{"compound": "F in the Σ = 5 (310) symmetric tilt boundary of fcc Cu, tilt axis [001]", "system": "1.24 solute atoms per nm²", "method": "RPBE", "remark": "the same calculation in r2SCAN missed its lab check", "impurity segregation energy at its preferred segregation site, relative to its preferred site in bulk copper (negative if bound) [eV]": -0.94}